DFT results

| Crystal | Symmetry | System | Method | Remark | Result |
|---|---|---|---|---|---|
| CrP2O7 | P21 | - | Boltzmann equation in r2SCAN+U | - | relative contribution of phonon coherences to the lattice thermal conductivity at 300 K (BTE, r2SCAN+U) 8.34 %; mean fractional phonon linewidth ⟨Γ/ω⟩ at T = 300 K from r²SCAN+U 1.6 % |
| Hg2SnSiAs4 | I-4 | - | r2SCAN | - | Debye-averaged speed of sound 2.30 km/s; maximum speed of sound in any direction 4.09 km/s; slowest speed of sound in any crystal direction 1.63 km/s; characteristic acoustic impedance of the polycrystalline material 25.7 MRayl; Cahill–Watson–Pohl κ_L,min at T = 300 K 0.48 W/(m K) |
| CuAl5S8 | P-42m | - | an optimally tuned hybrid (PBE-based) | - | short-range HFX fraction α_SR (tuned) 26.4 %; spread of the WF selected for tuning 0.67 Å² |
| NdCdAsO | P4/nmm | - | PBEsol, with HSE06's band energies | - | relative contribution of acoustic phonons to the resistivity for conduction electrons, to the nearest 5 per cent 0.00 %; momentum relaxation time τ_m of electrons 37 fs; electron mobility along the highest-mobility axis (full matrix elements) 290 cm2/V·s; magnitude of the Seebeck coefficient at an electron concentration of 10¹⁸ cm⁻³ in that model 280 uV/K; n-type density-of-states effective mass from HSE06 bands 0.24 m0; basal-plane electron mobility (tetragonal, trigonal or hexagonal crystal) 290 cm2/V·s |
| Cd₃ZnS₄ (cadmium zinc sulfide) | P4̄3m | - | r2SCAN | - | calculated bandgap 1.7 eV |
| Y₅SiS₄ | I4/m | - | r2SCAN | - | net magnetic moment μ 0.0 μ_B/atom |
| Ti₈C₃N₄ | P4₃32 | - | r2SCAN+rVV10, from the optical spectrum | - | free-carrier plasma energy 2.00 eV |
| MgMn₄O₈ (magnesium manganese oxide) | P1̄ | - | r2SCAN+U | - | phonon mean free path at 50% cumulative lattice thermal conductivity at 300 K (BTE, r2SCAN+U) 34.2 nm; four-phonon scattering fraction for heat-carrying modes at 300 K from the Boltzmann transport equation with r2SCAN+U 3.0 % |
| intermetallic Ta₆RhAu | Pm3̄ | - | r2SCAN | - | net magnetic moment μ 0.0 μ_B/atom |
| C14 TaCr₂ (101̄1) | - | ISPIN = 1 | r2SCAN | - | surface energy per unit area 3.6 J/m^2 |
| BaSr₂Y₂Cu₂PtO₁₀ | Cm | - | r2SCAN+U | without scattering by spins | lattice thermal conductivity along the a axis at 300 K from the Boltzmann transport equation with r2SCAN+U 1.92 W/(m K); κ_lat,b (300 K, BTE, r²SCAN+U) 2.58 W/(m K); κ_L along c at 300 K (r2SCAN+U, phonon BTE) 2.33 W/(m K); maximum directional κ_L at 300 K from the r2SCAN+U phonon Boltzmann transport equation 2.58 W/(m K); average lattice thermal conductivity of the isotopically pure crystal at 300 K (BTE, r2SCAN+U) 2.23 W/(m K) |
| kesterite Cu₂ZnGeS₄ | - | - | HSE06+D3 | - | net magnetic moment μ 0.0 μ_B/atom |
| Sc5GeTe4 | R-3m | spin-orbit: if heavy | the Boltzmann equation for a metal (r2SCAN, scaled by Ziman's formula, with PBEsol's spin-orbit correction) | - | electrical resistivity due to phonon scattering at 77 K in the Ziman approximation, using r2SCAN with any correction for spin-orbit interaction 6.73 μΩ cm |
| Ag₂ZnSiTe₄ | I4̄ | - | Boltzmann equation in r2SCAN | - | proportion of κ_L due to wave-like phonon tunnelling at 300 K (Boltzmann equation, r2SCAN) 6.85 %; highest-to-lowest directional ratio of lattice thermal conductivity κ_l at 300 K obtained by solving the BTE with r2SCAN force constants 1.06; minimum over directions of the lattice thermal conductivity κ_l at 300 K from r2SCAN Boltzmann transport 1.21 W/(m K); mode-averaged phonon linewidth normalized by frequency at 300 K with the r2SCAN meta-GGA 3.8 %; lattice thermal conductivity (κ_xx + κ_yy + κ_zz)/3 at 300 K (r2SCAN, BTE) 1.26 W/(m K) |
| Sr₉Sn₃N₂ (strontium tin nitride) | P3̄m1 | - | r2SCAN | - | net magnetic moment μ 0.1 μ_B/atom |
| Cu₁₁V₆O₂₆ (copper vanadium oxide) | P1̄ | - | r2SCAN+U | without scattering by spins | lattice thermal conductivity along the a axis at 300 K from the Boltzmann transport equation with r2SCAN+U 1.94 W/(m K); κ_lat,b (300 K, BTE, r²SCAN+U) 1.58 W/(m K); κ_L along c at 300 K (r2SCAN+U, phonon BTE) 2.39 W/(m K); maximum directional κ_L at 300 K from the r2SCAN+U phonon Boltzmann transport equation 2.44 W/(m K); average lattice thermal conductivity of the isotopically pure crystal at 300 K (BTE, r2SCAN+U) 1.94 W/(m K) |